Relaxed structures from a DFT study of Mn on Ge's site at the 30° Shockley partial in Ge (Fd-3m)

They can include metastable forms and reference structures, such as a clean host or a free molecule. Learned potentials proposed many of the starting structures, and made any amorphous part.

The defect in the dipole's cell (Ge575Mn, charge -2, net moment 5 μB), relaxed in r2SCAN:
576
Lattice="21.4749 -19.7064 0.976 20.3655 19.7064 -0.8394 0 0 16.0607" pbc="T T T"
Ge 12.509 9.426 -0.332
Ge 28.771 10.251 -0.282
Ge 17.224 6.145 -0.162
Ge 26.494 6.958 -0.192
Ge 26.472 9.408 -0.2
Ge 14.85 10.239 -0.212
Ge 14.876 12.71 -0.185
Ge 21.944 2.857 -0.057
Ge 17.28 3.686 -0.095
Ge 24.246 3.686 -0.085
Ge 24.186 6.139 -0.139
Ge 19.547 6.959 -0.135
Ge 19.525 9.417 -0.148
Ge 21.845 10.235 -0.146
Ge 21.852 12.694 -0.114
Ge 17.218 13.518 -0.122
Ge 24.169 13.512 -0.143
Ge 24.206 15.97 -0.075
Ge 17.284 15.98 -0.043
Ge 19.623 16.808 -0.02
Ge 19.75 -0.417 0.083
Ge 15.201 0.403 0.072
Ge 22.05 0.401 0.061
Ge 12.936 -0.432 0.153
Ge 12.97 -2.903 0.285
Ge 26.864 -2.815 0.284
Ge 29.312 -6.959 0.473
Ge 10.748 -6.304 0.459
Ge 31.647 -6.072 0.537
Ge 10.742 -3.897 0.458
Ge 31.683 -3.565 0.502
Ge 8.411 -7.025 0.584
Ge 6.142 -2.896 0.702
Ge 34.057 -2.836 0.873
Ge 6.202 -0.41 0.878
Ge 3.946 0.429 0.977
Ge 41.292 -0.425 1.111
Ge 39.006 0.414 1.173
Ge 4.232 2.888 1.203
Ge 6.602 3.69 1.282
Ge 34.256 -0.386 1.352
Ge 6.648 6.158 1.37
Ge 34.567 3.776 1.492
Ge 34.589 6.212 1.536
Ge 8.999 6.942 1.582
Ge 11.342 10.277 1.645
Ge 32.265 3.008 1.714
Ge 13.71 6.137 1.749
Ge 29.956 7.007 1.669
Ge 29.944 9.445 1.693
Ge 9.6 -0.654 1.794
Ge 11.435 2.808 1.753
Ge 13.755 3.671 1.832
Ge 27.666 6.146 1.802
Ge 16.04 6.96 1.829
Ge 16.026 9.425 1.809
Ge 25.314 10.225 1.818
Ge 25.314 12.675 1.844
Ge 18.46 2.861 1.937
Ge 25.415 2.855 1.922
Ge 20.773 3.679 1.94
Ge 27.709 3.692 1.856
Ge 20.713 6.135 1.882
Ge 23.025 6.957 1.87
Ge 23.001 9.41 1.858
Ge 18.357 10.238 1.856
Ge 18.373 12.701 1.889
Ge 20.701 13.519 1.904
Ge 30.111 -0.446 2.01
Ge 25.565 0.401 2.007
Ge 20.755 15.978 1.979
Ge 23.077 16.806 1.957
Ge 16.289 -0.42 2.133
Ge 23.262 -0.423 2.055
Ge 11.75 0.381 2.133
Ge 18.59 0.406 2.089
Ge 18.76 -16.82 2.193
Ge 21.081 -15.991 2.172
Ge 21.134 -13.534 2.247
Ge 21.081 -3.683 2.206
Mn 28.104 -3.666 2.243
Ge 16.421 -2.877 2.224
Ge 23.397 -2.88 2.207
Ge 16.529 -12.682 2.305
Ge 23.457 -12.716 2.263
Ge 23.479 -10.259 2.296
Ge 16.531 -10.233 2.331
Ge 18.841 -9.415 2.292
Ge 25.797 -9.435 2.346
Ge 18.823 -6.96 2.278
Ge 25.843 -6.979 2.329
Ge 14.174 -6.167 2.345
Ge 21.135 -6.141 2.268
Ge 14.13 -3.712 2.29
Ge 32.227 0.655 2.344
Ge 28.146 -6.115 2.445
Ge 9.582 -3.011 2.432
Ge 30.489 -10.279 2.514
Ge 11.896 -9.462 2.455
Ge 11.883 -7.024 2.479
Ge 30.421 -2.873 2.455
Ge 32.833 -6.94 2.577
Ge 7.255 -6.219 2.611
Ge 7.277 -3.78 2.655
Ge 35.185 -6.16 2.787
Ge 7.578 0.375 2.802
Ge 35.242 -3.691 2.878
Ge 37.609 -2.899 2.95
Ge 2.83 -0.426 2.978
Ge 0.545 0.416 3.04
Ge 37.89 -0.439 3.175
Ge 35.633 0.399 3.272
Ge 7.801 2.824 3.271
Ge 35.695 2.884 3.446
Ge 10.176 6.078 3.627
Ge 33.427 7.008 3.564
Ge 10.173 3.583 3.686
Ge 31.092 3.878 3.688
Ge 31.09 6.284 3.689
Ge 12.51 6.941 3.728
Ge 12.511 9.426 3.682
Ge 28.788 10.234 3.732
Ge 26.505 6.963 3.818
Ge 26.478 9.414 3.814
Ge 14.849 10.243 3.805
Ge 14.87 12.717 3.834
Ge 14.95 2.853 3.884
Ge 28.867 2.864 3.857
Ge 17.273 3.678 3.923
Ge 24.254 3.684 3.926
Ge 17.217 6.139 3.854
Ge 24.197 6.138 3.873
Ge 19.54 6.956 3.881
Ge 19.523 9.416 3.865
Ge 21.844 10.236 3.869
Ge 21.859 12.695 3.899
Ge 17.212 13.519 3.902
Ge 24.178 13.513 3.87
Ge 24.226 15.973 3.934
Ge 28.891 0.389 3.969
Ge 21.952 2.858 3.957
Ge 17.271 15.981 3.984
Ge 19.607 16.808 4.003
Ge 19.799 -0.415 4.086
Ge 26.622 -0.449 4.084
Ge 15.075 0.4 4.12
Ge 22.099 0.403 4.058
Ge 22.219 -16.818 4.171
Ge 17.631 -15.981 4.225
Ge 24.558 -15.986 4.196
Ge 17.597 -3.695 4.23
Ge 19.899 -2.872 4.201
Ge 26.895 -2.892 4.224
Ge 12.768 -0.457 4.231
Ge 17.672 -13.523 4.293
Ge 24.62 -13.525 4.274
Ge 19.986 -12.701 4.264
Ge 26.96 -12.711 4.344
Ge 19.998 -10.241 4.296
Ge 15.368 -9.423 4.348
Ge 22.317 -9.421 4.297
Ge 15.349 -6.973 4.34
Ge 22.31 -6.96 4.284
Ge 17.654 -6.149 4.286
Ge 24.629 -6.139 4.299
Ge 24.577 -3.672 4.261
Ge 12.971 -2.905 4.307
Ge 13.069 -10.267 4.43
Ge 26.991 -10.242 4.365
Ge 29.334 -6.98 4.431
Ge 29.34 -9.447 4.511
Ge 10.7 -6.175 4.483
Ge 31.666 -6.087 4.548
Ge 10.684 -3.712 4.49
Ge 31.74 -3.584 4.468
Ge 8.407 -7.025 4.6
Ge 6.185 -2.926 4.707
Ge 6.399 -0.459 4.824
Ge 34.106 -2.865 4.911
Ge 4.097 0.407 4.941
Ge 32.302 0.624 4.912
Ge 41.226 -0.426 5.173
Ge 38.939 0.414 5.246
Ge 4.255 2.877 5.206
Ge 34.447 -0.425 5.255
Ge 6.616 3.679 5.278
Ge 6.658 6.149 5.374
Ge 34.58 3.772 5.475
Ge 34.59 6.209 5.546
Ge 32.287 2.976 5.592
Ge 9.008 6.926 5.601
Ge 29.951 7.013 5.736
Ge 29.943 9.45 5.736
Ge 11.346 10.271 5.665
Ge 11.403 2.79 5.784
Ge 13.7 6.124 5.769
Ge 27.66 6.149 5.823
Ge 16.032 6.951 5.845
Ge 16.025 9.418 5.822
Ge 25.312 10.222 5.833
Ge 30.252 -0.387 5.903
Ge 18.464 2.862 5.949
Ge 13.737 3.652 5.853
Ge 27.703 3.695 5.859
Ge 20.715 6.137 5.894
Ge 23.027 6.956 5.879
Ge 23 9.409 5.871
Ge 18.357 10.232 5.871
Ge 18.379 12.694 5.901
Ge 25.308 12.671 5.865
Ge 20.705 13.518 5.915
Ge 25.404 2.874 5.951
Ge 20.775 3.68 5.951
Ge 20.763 15.977 5.987
Ge 23.088 16.808 5.964
Ge 16.326 -0.422 6.098
Ge 23.228 -0.421 6.106
Ge 18.616 0.407 6.069
Ge 25.514 0.424 6.068
Ge 18.752 -16.818 6.217
Ge 21.078 -15.983 6.195
Ge 21.054 -3.688 6.233
Ge 16.425 -2.879 6.229
Ge 23.36 -2.878 6.226
Ge 21.135 -13.523 6.266
Ge 16.53 -12.685 6.314
Ge 23.462 -12.698 6.282
Ge 16.528 -10.235 6.346
Ge 23.487 -10.235 6.31
Ge 18.838 -9.417 6.308
Ge 18.816 -6.963 6.298
Ge 25.815 -6.949 6.328
Ge 21.128 -6.145 6.282
Ge 14.135 -3.717 6.31
Ge 28.074 -3.646 6.3
Ge 11.574 0.355 6.256
Ge 11.896 -9.466 6.442
Ge 25.818 -9.416 6.359
Ge 11.888 -7.03 6.441
Ge 14.18 -6.17 6.353
Ge 28.151 -6.123 6.403
Ge 30.43 -2.824 6.378
Ge 30.5 -10.3 6.537
Ge 32.835 -6.946 6.592
Ge 7.248 -6.225 6.632
Ge 9.548 -3.001 6.581
Ge 7.255 -3.789 6.702
Ge 35.183 -6.16 6.817
Ge 35.252 -3.69 6.923
Ge 2.899 -0.424 6.936
Ge 7.391 0.412 6.927
Ge 37.603 -2.888 6.988
Ge 0.613 0.418 7.009
Ge 37.741 -0.416 7.242
Ge 9.528 -0.649 7.256
Ge 7.765 2.845 7.306
Ge 35.436 0.447 7.356
Ge 35.653 2.914 7.472
Ge 33.43 7.008 7.578
Ge 10.156 3.584 7.713
Ge 31.152 3.691 7.684
Ge 10.169 6.075 7.652
Ge 31.137 6.155 7.694
Ge 12.506 6.938 7.747
Ge 12.514 9.423 7.699
Ge 28.771 10.251 7.748
Ge 26.493 6.959 7.836
Ge 26.471 9.409 7.83
Ge 14.854 10.235 7.821
Ge 14.88 12.705 7.847
Ge 29.071 0.432 7.934
Ge 14.964 2.852 7.896
Ge 28.864 2.882 7.865
Ge 17.279 3.686 7.934
Ge 24.241 3.695 7.946
Ge 17.224 6.145 7.868
Ge 24.183 6.146 7.894
Ge 19.546 6.959 7.894
Ge 19.525 9.417 7.881
Ge 21.844 10.237 7.883
Ge 21.853 12.695 7.915
Ge 17.221 13.517 7.911
Ge 24.169 13.512 7.887
Ge 26.759 -0.418 8.043
Ge 21.941 2.86 7.975
Ge 17.293 15.978 7.996
Ge 24.209 15.97 7.954
Ge 19.629 16.809 8.015
Ge 19.745 -0.416 8.115
Ge 15.198 0.403 8.101
Ge 22.044 0.403 8.086
Ge 22.235 -16.816 8.179
Ge 17.612 -15.983 8.246
Ge 24.573 -15.986 8.199
Ge 24.57 -3.682 8.248
Ge 19.877 -2.872 8.223
Ge 12.935 -0.434 8.181
Ge 17.662 -13.524 8.31
Ge 24.628 -13.524 8.282
Ge 19.981 -12.701 8.282
Ge 19.998 -10.241 8.311
Ge 22.319 -9.42 8.315
Ge 22.305 -6.959 8.298
Ge 17.641 -6.149 8.304
Ge 24.63 -6.144 8.322
Ge 17.577 -3.693 8.252
Ge 12.967 -2.904 8.313
Ge 26.902 -2.873 8.288
Ge 26.969 -12.717 8.352
Ge 13.05 -10.25 8.446
Ge 26.99 -10.244 8.379
Ge 15.361 -9.43 8.365
Ge 15.335 -6.979 8.359
Ge 29.33 -9.428 8.505
Ge 29.323 -6.941 8.453
Ge 10.748 -6.305 8.489
Ge 10.739 -3.898 8.487
Ge 31.659 -3.588 8.487
Ge 8.41 -7.024 8.613
Ge 31.662 -6.087 8.56
Ge 6.144 -2.897 8.731
Ge 34.037 -2.839 8.913
Ge 6.202 -0.411 8.909
Ge 3.947 0.429 9.008
Ge 41.294 -0.424 9.143
Ge 39.008 0.418 9.204
Ge 4.234 2.888 9.234
Ge 6.603 3.69 9.313
Ge 34.26 -0.388 9.38
Ge 6.649 6.158 9.401
Ge 34.559 3.765 9.524
Ge 34.583 6.204 9.568
Ge 8.999 6.943 9.614
Ge 32.253 2.994 9.745
Ge 29.955 7.006 9.698
Ge 29.942 9.445 9.723
Ge 11.346 10.274 9.676
Ge 9.6 -0.655 9.823
Ge 11.438 2.8 9.784
Ge 13.713 6.135 9.78
Ge 27.664 6.149 9.831
Ge 16.03 9.422 9.841
Ge 25.314 10.226 9.848
Ge 25.413 2.865 9.948
Ge 13.755 3.669 9.863
Ge 27.709 3.695 9.883
Ge 20.711 6.139 9.912
Ge 16.042 6.958 9.86
Ge 23.021 6.967 9.898
Ge 22.999 9.417 9.888
Ge 18.359 10.237 9.887
Ge 18.376 12.698 9.92
Ge 25.314 12.676 9.875
Ge 20.703 13.518 9.935
Ge 30.084 -0.399 10.041
Ge 25.555 0.408 10.033
Ge 18.456 2.863 9.967
Ge 20.768 3.682 9.969
Ge 20.764 15.977 10.01
Ge 23.083 16.807 9.988
Ge 23.252 -0.418 10.083
Ge 18.583 0.409 10.118
Ge 18.764 -16.815 10.223
Ge 21.087 -15.984 10.202
Ge 21.067 -3.687 10.235
Ge 23.383 -2.874 10.236
Ge 16.284 -0.42 10.163
Ge 11.751 0.376 10.164
Ge 21.14 -13.524 10.278
Ge 16.525 -12.688 10.335
Ge 23.467 -12.703 10.294
Ge 23.485 -10.24 10.327
Ge 18.839 -9.418 10.322
Ge 18.817 -6.963 10.309
Ge 21.13 -6.144 10.298
Ge 14.121 -3.713 10.32
Ge 28.076 -3.675 10.343
Ge 16.409 -2.877 10.253
Ge 16.527 -10.238 10.362
Ge 25.816 -9.425 10.376
Ge 25.801 -6.959 10.355
Ge 14.172 -6.167 10.376
Ge 28.134 -6.142 10.441
Ge 30.403 -2.826 10.431
Ge 32.234 0.637 10.388
Ge 30.49 -10.273 10.547
Ge 11.895 -9.463 10.485
Ge 11.882 -7.024 10.509
Ge 9.582 -3.012 10.462
Ge 32.836 -6.944 10.609
Ge 7.256 -6.218 10.641
Ge 7.278 -3.78 10.685
Ge 35.188 -6.163 10.818
Ge 7.578 0.374 10.832
Ge 35.233 -3.695 10.907
Ge 37.607 -2.897 10.981
Ge 2.831 -0.426 11.008
Ge 0.547 0.418 11.07
Ge 37.891 -0.437 11.205
Ge 35.632 0.397 11.306
Ge 7.802 2.822 11.302
Ge 35.695 2.883 11.478
Ge 33.427 7.009 11.595
Ge 10.175 3.577 11.714
Ge 31.094 3.879 11.72
Ge 10.178 6.072 11.653
Ge 31.09 6.287 11.719
Ge 12.513 9.426 11.715
Ge 12.511 6.94 11.758
Ge 26.505 6.965 11.849
Ge 26.478 9.416 11.844
Ge 14.852 10.242 11.835
Ge 28.788 10.235 11.762
Ge 14.949 2.853 11.916
Ge 28.864 2.883 11.892
Ge 24.247 3.698 11.946
Ge 17.217 6.139 11.886
Ge 24.194 6.149 11.898
Ge 19.54 6.956 11.912
Ge 19.524 9.416 11.897
Ge 21.844 10.238 11.901
Ge 14.871 12.715 11.866
Ge 21.86 12.696 11.93
Ge 17.213 13.519 11.93
Ge 24.18 13.514 11.9
Ge 28.9 0.411 12.026
Ge 21.948 2.863 11.984
Ge 17.272 3.679 11.954
Ge 17.278 15.981 12.009
Ge 24.23 15.973 11.966
Ge 19.613 16.808 12.029
Ge 19.792 -0.413 12.113
Ge 26.63 -0.415 12.098
Ge 22.091 0.407 12.088
Ge 22.221 -16.815 12.202
Ge 24.56 -15.984 12.226
Ge 19.883 -2.87 12.225
Ge 15.073 0.401 12.152
Ge 17.632 -15.98 12.256
Ge 17.672 -13.523 12.323
Ge 24.622 -13.522 12.306
Ge 19.987 -12.7 12.295
Ge 19.998 -10.24 12.327
Ge 22.318 -9.421 12.332
Ge 22.299 -6.961 12.318
Ge 17.652 -6.15 12.318
Ge 17.585 -3.695 12.256
Ge 24.559 -3.687 12.273
Ge 12.969 -2.906 12.34
Ge 26.881 -2.866 12.306
Ge 12.767 -0.459 12.263
Ge 26.962 -12.709 12.374
Ge 26.988 -10.237 12.403
Ge 15.367 -9.423 12.379
Ge 15.347 -6.973 12.371
Ge 24.623 -6.147 12.351
Ge 13.068 -10.266 12.46
Ge 29.328 -9.423 12.528
Ge 29.324 -6.934 12.494
Ge 10.7 -6.175 12.514
Ge 10.682 -3.712 12.522
Ge 31.67 -3.596 12.525
Ge 8.407 -7.024 12.63
Ge 31.669 -6.092 12.58
Ge 6.188 -2.926 12.739
Ge 34.069 -2.86 12.917
Ge 6.401 -0.459 12.854
Ge 4.099 0.408 12.971
Ge 32.298 0.629 12.957
Ge 41.227 -0.425 13.202
Ge 4.255 2.877 13.237
Ge 34.442 -0.424 13.288
Ge 38.94 0.414 13.277
Ge 6.616 3.68 13.306
Ge 6.658 6.149 13.405
Ge 34.581 3.774 13.507
Ge 32.287 2.984 13.628
Ge 34.591 6.211 13.577
Ge 9.008 6.93 13.616
Ge 11.343 10.276 13.691
Ge 11.404 2.79 13.814
Ge 13.7 6.125 13.8
Ge 29.952 7.015 13.766
Ge 29.943 9.451 13.766
Ge 13.737 3.653 13.884
Ge 27.703 3.699 13.899
Ge 20.715 6.137 13.924
Ge 27.66 6.153 13.855
Ge 16.032 6.952 13.876
Ge 23.028 6.956 13.911
Ge 16.025 9.418 13.854
Ge 23 9.409 13.902
Ge 18.357 10.233 13.901
Ge 25.313 10.222 13.864
Ge 18.379 12.695 13.931
Ge 25.308 12.671 13.896
Ge 20.706 13.518 13.946
Ge 30.252 -0.375 13.961
Ge 18.464 2.862 13.979
Ge 25.4 2.888 13.96
Ge 20.775 3.681 13.983
Ge 20.764 15.977 14.017
Ge 23.089 16.808 13.994
Ge 16.326 -0.422 14.128
Ge 23.222 -0.416 14.128
Ge 18.616 0.408 14.102
Ge 25.502 0.446 14.087
Ge 18.754 -16.817 14.247
Ge 21.079 -15.982 14.225
Ge 21.048 -3.687 14.242
Ge 21.136 -13.522 14.297
Ge 16.53 -12.684 14.345
Ge 23.462 -12.696 14.314
Ge 23.488 -10.234 14.346
Ge 18.839 -9.417 14.34
Ge 18.817 -6.962 14.329
Ge 21.129 -6.144 14.321
Ge 14.136 -3.716 14.342
Ge 16.426 -2.878 14.261
Ge 23.35 -2.874 14.25
Ge 11.575 0.355 14.287
Ge 16.529 -10.234 14.376
Ge 25.818 -9.414 14.399
Ge 25.815 -6.945 14.381
Ge 14.18 -6.169 14.384
Ge 28.055 -3.627 14.378
Ge 11.896 -9.465 14.472
Ge 11.888 -7.028 14.472
Ge 28.145 -6.109 14.479
Ge 30.416 -2.811 14.455
Ge 30.496 -10.294 14.556
Ge 32.827 -6.941 14.64
Ge 9.549 -3 14.613
Ge 7.248 -6.225 14.663
Ge 7.255 -3.789 14.735
Ge 35.178 -6.157 14.843
Ge 35.242 -3.686 14.935
Ge 37.598 -2.888 14.999
Ge 2.899 -0.424 14.965
Ge 0.613 0.417 15.039
Ge 7.392 0.413 14.957
Ge 9.529 -0.648 15.288
Ge 37.74 -0.418 15.269
Ge 7.764 2.847 15.336
Ge 35.436 0.445 15.392
Ge 35.655 2.913 15.501
Ge 33.431 7.011 15.609
Ge 10.155 3.59 15.738
Ge 31.15 3.696 15.719
Ge 10.166 6.083 15.676
Ge 31.138 6.158 15.724
Ge 12.504 6.941 15.775
Ge 14.965 2.853 15.927
Ge 28.865 2.875 15.902
Ge 26.73 -0.405 16.037
Ge 29.058 0.426 15.991
Ge 22.234 -16.817 16.21
Ge 24.572 -15.988 16.229
Ge 17.613 -15.983 16.276
Ge 17.663 -13.523 16.34
Ge 24.627 -13.527 16.314
Ge 19.981 -12.701 16.313
Ge 20 -10.24 16.342
Ge 22.319 -9.416 16.35
Ge 22.32 -6.953 16.333
Ge 17.644 -6.148 16.336
Ge 17.588 -3.692 16.279
Ge 24.57 -3.659 16.252
Ge 19.89 -2.873 16.251
Ge 26.967 -12.718 16.381
Ge 26.993 -10.247 16.417
Ge 15.362 -9.429 16.396
Ge 15.338 -6.978 16.389
Ge 24.642 -6.127 16.377
Ge 13.052 -10.248 16.476
Ge 29.336 -9.436 16.525
